Computed values

When one impact of a neutral 50 eV Ar atom on fluorinated monoclinic HfO2(-111), with 18.3 F per nm² (incident at 75° from the normal, on a line that passes 1.62 Å from F 0.6 Å above the top and 1.93 Å from F 1.8 Å above the top, slab at 0 K) is calculated with r²SCAN molecular dynamics (remark: one trajectory, not a mean), the greatest recoil energy of any of the slab's F atoms is 6.75 eV.